DFT results

Task: estimate the r2SCAN result for TiP (space group R3m) (remark: doubtful).
Answer: ħω_p,c 1.478 eV and ρ0λ along c 59.74 10⁻¹⁶ Ω m²